Simulation summary

A substitutional Te impurity at the Cl site (Te_{Cl}) (next to 1 Mn) in MnFr2Cl4 (I4/mmm) (1 in 16) was studied in B1WC, where its calculated widest gap near the Fermi level equals 2.545 eV, its calculated gap between filled and empty levels equals 1.248 eV, its net spin moment of the cell equals 1 μB and its largest spin moment on one atom equals 4.507 μB.
NbScO4 (Cmmm) was studied in r²SCAN, where its mean electron effective mass equals 0.87 m_e.